First-principles data

Task: estimate the SevenNet-l3i5 (machine-learned potential) result for Mg₈Ag₆AlGa intermetallic (I4/mmm).
Answer: polycrystalline shear modulus in the Voigt-Reuss-Hill approximation 11.16 GPa, isotropic Young's modulus in the Voigt–Reuss–Hill (VRH) scheme 31.41 GPa, maximum zone-centre vibrational frequency of the computational cell 246.0 1/cm, VRH Poisson's ratio 0.407, speed of sound (longitudinal, polycrystalline) 3.712 km s⁻¹ and transverse elastic wave velocity in the polycrystal 1.466 km s⁻¹

Task: estimate the GGA-PBEsol result for a substitutional tin impurity at the indium site (site 2 of 2) in yttrium scandium indium nitride (YSc₃In₂N₆) (Pm) (1 out of 4).
Answer: ΔE_sub 0.59 eV

Task: estimate the r2SCAN meta-GGA result for Ti₂NbSiC₄ (P3m1).
Answer: lattice parameter along the a axis 3.273 Å and unit-cell parameter c 10.90 Å

Task: estimate the HSE06 hybrid DFT result for Cu₂BeSiSe₄ (I4̄2m).
Answer: computed largest E_g near the Fermi energy 1.795 eV and computed energy gap between occupied and unoccupied states 1.795 eV

Q: What does GGA-PBEsol give for a neutral neptunium-site vacancy in NpSbTe (P4/nmm) (cell size N_atoms = 24)?
A: The mean radial displacement of the defect's first coordination shell (positive outward) is -0.027 Å and the maximum displacement of a host atom from its unrelaxed position is 0.060 Å.

Task: estimate the r2SCAN+rVV10 result for zirconium tin phosphide (Zr₅Sn₃P) (P6₃/mcm).
Answer: density of states within about 0.4 eV of the Fermi energy 0.480 states/eV per atom

Task: estimate the r2SCAN meta-GGA result for Hf substituting for Nb in TiNbSn4 (I4/mcm) (1 in 4).
Answer: lattice parameter along the a axis 6.908 Å, unit-cell parameter c 11.51 Å, average distance from the dopant site to its 10 nearest neighbors 2.984 Å and lattice volume change on a per-atom basis 1.015 %

Q: What does DFT-LDA give for a neutral oxygen-site vacancy (site 2 of 2) in strontium calcium molybdenum oxide (SrCaMo₂O₈) (I4̄m2) (cell size N_atoms = 36)?
A: The computed largest E_g near the Fermi energy is 2.736 eV and the computed energy gap between occupied and unoccupied states is 0.898 eV.

Q: What does r2SCAN+D3(BJ)-ATM give for a substitutional arsenic impurity at the germanium site (site 2 of 4) in tin germanide (Sn₃Ge₄) (R3̄m) (1 out of 24)?
A: The density of states within about 0.4 eV of the Fermi energy is 0.132 states/eV per atom.

Task: estimate the r2SCAN meta-GGA result for a (111) film of Cu2P (about 12 Å thick, with Pd for the outermost Cu).
Answer: density of states within about 0.2 eV of the Fermi energy 0.501 states/eV per atom

Task: estimate the vdW-DF-cx result for a substitutional copper impurity at the bismuth site in rhombohedral AlBiO₃ (1 out of 8) (remark: doubtful: it includes the strain energy of another functional's geometry).
Answer: ΔE_sub 3.87 eV

Task: estimate the PET-OMat-S (machine-learned potential) result for the (010) surface of B19′ PdTi (slab thickness = 13.6 Å) (remark: doubtful).
Answer: surface formation energy 1.59 J m-2